{"compound": "tetragonal CNTi2", "space_group": "I41/amd", "system": "F diffusing interstitially, parallel to [001], the direction of highest diffusivity, in F2 gas at 1 bar, treated as a dilute solid solution with no compound phases, at equilibrium F replaces one N and pushes it off its site", "method": "r2SCAN + harmonic transition-state theory", "remark": "not checked against measurements; the lowest interstitial has a host atom off its site, which may take a high barrier to reach; in the undisturbed crystal it would dissolve less, bind to vacancies much more strongly and perhaps move faster; reaching this path from the most stable site may cost more", "log10 permeability in atoms/(m·s) at 100 °C": -25.5, "log10 permeability in atoms/(m·s) at 400 °C": -6.2, "log10 permeability in atoms/(m·s) at 800 °C": 2.8}
{"compound": "hexagonal NbSi2", "space_group": "P6222", "system": "P diffusing interstitially, via kick-out of Si by P, along the fastest direction [001], p(P2) = 1 bar, assuming a dilute solution and no compound formation", "method": "r2SCAN+rVV10 + harmonic transition-state theory on rescaled r2SCAN geometries and vibrations", "remark": "not checked against measurements; one saddle of the network is mostly a move of host atoms, with an assumed prefactor", "log10 permeability in atoms/(m·s) at 100 °C": -19.4, "log10 permeability in atoms/(m·s) at 400 °C": -3.2, "log10 permeability in atoms/(m·s) at 800 °C": 4.4}
{"compound": "hexagonal Pd2Si", "space_group": "P-62m", "system": "He diffusing interstitially, maximum over directions in the (001) plane, p(He) = 1 bar, assuming infinite dilution and no compound formation", "method": "r2SCAN+rVV10 + harmonic transition-state theory on rescaled r2SCAN geometries and vibrations", "remark": "not checked against measurements", "log10 permeability in atoms/(m·s) at 100 °C": -39.6, "log10 permeability in atoms/(m·s) at 400 °C": -14.9, "log10 permeability in atoms/(m·s) at 800 °C": -3.4}
{"compound": "tetragonal Al3Ru2", "space_group": "I4/mmm", "system": "B diffusing interstitially, along the fastest axis, parallel to the (001) plane, B2H6 and H2 partial pressures of 1 bar each, dilute-solution approximation, compound formation neglected", "method": "RPBE + harmonic transition-state theory on rescaled r2SCAN geometries and vibrations", "remark": "not checked against measurements; beyond the dilute limit, so only a formal value", "log10 permeability in atoms/(m·s) at 400 °C": 8.1, "log10 permeability in atoms/(m·s) at 800 °C": 15.4}
{"compound": "hexagonal NNb", "space_group": "P-6m2", "system": "Cl diffusing interstitially, parallel to [001], the direction of highest diffusivity, in Cl2 gas at 1 bar, treated as a dilute solid solution with no compound phases, at equilibrium Cl replaces one N and pushes it off its site", "method": "r2SCAN+rVV10 + harmonic transition-state theory on rescaled r2SCAN geometries and vibrations", "remark": "not checked against measurements; the small cell strains the interstitial, raising its energy; the small cell strains the saddle, raising its energy; a lower path may have been missed; reaching this path from the most stable site may cost more", "log10 permeability in atoms/(m·s) at 100 °C": -139.1, "log10 permeability in atoms/(m·s) at 400 °C": -69.2, "log10 permeability in atoms/(m·s) at 800 °C": -36.8}
{"compound": "Pt", "space_group": "Fm-3m", "system": "Br migration by the interstitial mechanism, under 1 bar each of HBr and H2, as if the solution stayed dilute and no compound formed", "method": "r2SCAN + harmonic transition-state theory", "remark": "not checked against measurements; run without spin, though r2SCAN would give the crystal moments; the small cell strains the interstitial, raising its energy; the small cell strains the saddle, raising its energy", "log10 permeability in atoms/(m·s) at 100 °C": -88.3, "log10 permeability in atoms/(m·s) at 400 °C": -41.4, "log10 permeability in atoms/(m·s) at 800 °C": -19.5}
{"compound": "orthorhombic RhSi", "space_group": "Pnma", "system": "Cl diffusing interstitially, kick-out configuration with Cl in place of Si at the energy minimum, transport along the fastest axis [010], HCl/H2 atmosphere with 1 bar of each gas, hypothetical dilute solution with no compound forming", "method": "r2SCAN + harmonic transition-state theory", "remark": "not checked against measurements; the small cell strains the saddle, raising its energy; one hop wasn't confirmed by a DFT saddle, so a barrier may be higher", "log10 permeability in atoms/(m·s) at 100 °C": -79.7, "log10 permeability in atoms/(m·s) at 400 °C": -36.5, "log10 permeability in atoms/(m·s) at 800 °C": -16.4}
{"compound": "cubic NiSi2", "space_group": "Fm-3m", "system": "N diffusing interstitially, p(NH3) = p(H2) = 1 bar, assuming a dilute solution and no compound formation", "method": "r2SCAN + harmonic transition-state theory", "remark": "not checked against measurements", "log10 permeability in atoms/(m·s) at 100 °C": -10.0, "log10 permeability in atoms/(m·s) at 400 °C": 5.5, "log10 permeability in atoms/(m·s) at 800 °C": 12.7}
{"compound": "hexagonal Zr", "space_group": "P63/mmc", "system": "C diffusing interstitially, along the fastest axis, parallel to the (001) plane, CH4 and H2 partial pressures of 1 bar each, dilute-solution approximation, compound formation neglected", "method": "RPBE + harmonic transition-state theory on rescaled r2SCAN geometries and vibrations", "remark": "the same calculation in r2SCAN missed its lab check on diffusivities; beyond the dilute limit, so only a formal value", "log10 permeability in atoms/(m·s) at 100 °C": 8.7, "log10 permeability in atoms/(m·s) at 400 °C": 17.3, "log10 permeability in atoms/(m·s) at 800 °C": 21.6}
{"compound": "Ta", "space_group": "Im-3m", "system": "Br migration by the interstitial mechanism, under 1 bar of Br2, as if the solution stayed dilute and no compound formed", "method": "PBEsol + harmonic transition-state theory on rescaled r2SCAN geometries and vibrations", "remark": "not checked against measurements", "log10 permeability in atoms/(m·s) at 100 °C": -44.5, "log10 permeability in atoms/(m·s) at 400 °C": -17.0, "log10 permeability in atoms/(m·s) at 800 °C": -4.2}
{"compound": "trigonal NV2", "space_group": "P-31m", "system": "C diffusing interstitially, migration through the N site with C kicking out its occupant, in the [001] direction of maximum diffusivity, CH4/H2 atmosphere at 1 bar per gas, extrapolated from infinite dilution without compound formation", "method": "r2SCAN + harmonic transition-state theory", "remark": "not checked against measurements; the lowest interstitial has a host atom off its site, which may take a high barrier to reach; in the undisturbed crystal it would dissolve less, bind to vacancies more strongly and perhaps move faster; one saddle of the network is mostly a move of host atoms, with an assumed prefactor", "log10 permeability in atoms/(m·s) at 100 °C": -19.1}
{"compound": "cubic Mo3Si", "space_group": "Pm-3n", "system": "Br diffusing interstitially, p(HBr) = p(H2) = 1 bar, assuming a dilute solution and no compound formation", "method": "RPBE + harmonic transition-state theory on rescaled r2SCAN geometries and vibrations", "remark": "not checked against measurements; the small cell strains the interstitial, raising its energy; the small cell strains the saddle, raising its energy", "log10 permeability in atoms/(m·s) at 100 °C": -123.7, "log10 permeability in atoms/(m·s) at 400 °C": -61.2, "log10 permeability in atoms/(m·s) at 800 °C": -32.2}
{"compound": "cubic CTi", "space_group": "Fm-3m", "system": "Cl diffusing interstitially, Cl replacing C at rest, the C atom kicked out, gas reference HCl and H2 at 1 bar each, dilute, no compounds formed", "method": "PBEsol + harmonic transition-state theory on rescaled r2SCAN geometries and vibrations", "remark": "not checked against measurements; the lowest interstitial has a host atom off its site, which may take a high barrier to reach; the small cell strains the saddle, raising its energy; a lower path may have been missed", "log10 permeability in atoms/(m·s) at 100 °C": -115.0, "log10 permeability in atoms/(m·s) at 400 °C": -55.5, "log10 permeability in atoms/(m·s) at 800 °C": -27.8}
{"compound": "cubic HfN", "space_group": "Fm-3m", "system": "P diffusing interstitially, P replacing N at rest, the N atom kicked out, gas reference PH3 and H2 at 1 bar each, dilute, no compounds formed", "method": "r2SCAN + harmonic transition-state theory", "remark": "not checked against measurements; the small cell strains the interstitial, raising its energy; the small cell strains the saddle, raising its energy", "log10 permeability in atoms/(m·s) at 100 °C": -103.1, "log10 permeability in atoms/(m·s) at 400 °C": -46.7, "log10 permeability in atoms/(m·s) at 800 °C": -20.5}
{"compound": "cubic Al2Pt", "space_group": "Fm-3m", "system": "I diffusing interstitially, resting configuration: I substitutes for Pt and expels it, in I2 gas at 1 bar, ideal dilute solution without compound formation", "method": "PBEsol + harmonic transition-state theory on rescaled r2SCAN geometries and vibrations", "remark": "not checked against measurements; the lowest interstitial has a host atom off its site, which may take a high barrier to reach; in the undisturbed crystal it would dissolve less, bind to vacancies much more strongly and perhaps move faster", "log10 permeability in atoms/(m·s) at 100 °C": -38.8, "log10 permeability in atoms/(m·s) at 400 °C": -13.3, "log10 permeability in atoms/(m·s) at 800 °C": -1.5}
{"compound": "orthorhombic CMo2", "space_group": "Pbcn", "system": "S diffusing interstitially, parallel to [001], the direction of highest diffusivity, in S2 gas at 1 bar, treated as a dilute solid solution with no compound phases, at equilibrium S replaces one C and pushes it off its site", "method": "r2SCAN+rVV10 + harmonic transition-state theory on rescaled r2SCAN geometries and vibrations", "remark": "not checked against measurements; the lowest interstitial has a host atom off its site, which may take a high barrier to reach; in the undisturbed crystal it would dissolve less, bind to vacancies more strongly and perhaps move faster; one saddle of the network is mostly a move of host atoms, with an assumed prefactor; reaching this path from the most stable site may cost more", "log10 permeability in atoms/(m·s) at 100 °C": -29.1, "log10 permeability in atoms/(m·s) at 400 °C": -8.5, "log10 permeability in atoms/(m·s) at 800 °C": 1.1}
{"compound": "hexagonal B2Ti", "space_group": "P6/mmm", "system": "Cl diffusing interstitially, along the fastest axis, parallel to the (001) plane, HCl and H2 partial pressures of 1 bar each, dilute-solution approximation, compound formation neglected", "method": "PBEsol + harmonic transition-state theory on rescaled r2SCAN geometries and vibrations", "remark": "not checked against measurements; one hop wasn't confirmed by a DFT saddle, so a barrier may be higher", "log10 permeability in atoms/(m·s) at 100 °C": -165.5, "log10 permeability in atoms/(m·s) at 400 °C": -84.2, "log10 permeability in atoms/(m·s) at 800 °C": -46.4}
{"compound": "cubic AlNi", "space_group": "Pm-3m", "system": "I diffusing interstitially, I replacing Al at rest, the Al atom kicked out, gas reference HI and H2 at 1 bar each, dilute, no compounds formed", "method": "r2SCAN+rVV10 + harmonic transition-state theory on rescaled r2SCAN geometries and vibrations", "remark": "not checked against measurements; the lowest interstitial has a host atom off its site, which may take a high barrier to reach; the small cell strains the interstitial, raising its energy; the small cell strains the saddle, raising its energy; one saddle of the network is mostly a move of host atoms, with an assumed prefactor; reaching this path from the most stable site may cost more", "log10 permeability in atoms/(m·s) at 100 °C": -126.1, "log10 permeability in atoms/(m·s) at 400 °C": -62.3, "log10 permeability in atoms/(m·s) at 800 °C": -32.6}
{"compound": "cubic CNb", "space_group": "Fm-3m", "system": "B diffusing interstitially, p(B2H6) = p(H2) = 1 bar, assuming a dilute solution and no compound formation", "method": "RPBE + harmonic transition-state theory on rescaled r2SCAN geometries and vibrations", "remark": "not checked against measurements; the defect's cell may have distorted, which slightly raises its energy", "log10 permeability in atoms/(m·s) at 100 °C": -31.2, "log10 permeability in atoms/(m·s) at 400 °C": -5.0, "log10 permeability in atoms/(m·s) at 800 °C": 7.3}
{"compound": "tetragonal Al3Nb", "space_group": "I4/mmm", "system": "P diffusing interstitially, along the fastest axis, parallel to the (001) plane, PH3 and H2 partial pressures of 1 bar each, dilute-solution approximation, compound formation neglected", "method": "PBEsol + harmonic transition-state theory on rescaled r2SCAN geometries and vibrations", "remark": "not checked against measurements", "log10 permeability in atoms/(m·s) at 100 °C": -35.9, "log10 permeability in atoms/(m·s) at 400 °C": -9.6, "log10 permeability in atoms/(m·s) at 800 °C": 2.8}
{"compound": "cubic AlRh", "space_group": "Pm-3m", "system": "S diffusing interstitially, exposed to S2 at 1 bar, extrapolated from infinite dilution, ignoring compound formation", "method": "r2SCAN + harmonic transition-state theory", "remark": "not checked against measurements; the small cell strains the interstitial, raising its energy; the small cell strains the saddle, raising its energy", "log10 permeability in atoms/(m·s) at 100 °C": -60.4, "log10 permeability in atoms/(m·s) at 400 °C": -25.7, "log10 permeability in atoms/(m·s) at 800 °C": -9.5}
{"compound": "cubic Au", "space_group": "Fm-3m", "system": "C diffusing interstitially, p(CH4) = p(H2) = 1 bar, assuming a dilute solution and no compound formation", "method": "RPBE + harmonic transition-state theory on rescaled r2SCAN geometries and vibrations", "remark": "the same calculation in r2SCAN missed its lab check on diffusivities", "log10 permeability in atoms/(m·s) at 100 °C": -48.3, "log10 permeability in atoms/(m·s) at 400 °C": -14.3, "log10 permeability in atoms/(m·s) at 800 °C": 1.8}